Calculations on an Al atom (bonded to 3 C, and to O of the surface) of intact adsorbed AlEt3 on hydroxylated (0001) surface of α-Al2O3 with a bridging OH density of 15.3 nm⁻² (at a coverage of 0.73/nm²) with HSE06 ΔSCF on r2SCAN+rVV10 geometries (remark: its lab check passed, but had no case like this; its calibration, in a metal, may not carry over) yield an Al 2p3/2 core-level binding energy (CLBE, from the surface's pre-adsorption vacuum level, aligned to one measured peak) of 76.57 eV.